Calculations on Ti2Nb3CrN6 (space group P3m1) (+2% uniaxial strain along [11-20]) with DFT-PBEsol yield a ⟨ε⊥⟩ of -0.571 %.

Calculations on VSnS₃Se (space group P3m1) (-1.2% uniaxial strain along [1-100]) with PBE+D3(BJ) yield a ⟨ε⊥⟩ of 0.377 %.

Calculations on SnGe₆C (space group P3m1) (+3% uniaxial strain along [0001]) with DFT-r2SCAN yield a ⟨ε⊥⟩ of -0.368 %.

Calculations on InAl₃C₃ (space group P6̄m2) (+0.75% uniaxial strain along [1-100]) with DFT-PBEsol yield a ⟨ε⊥⟩ of -0.252 %.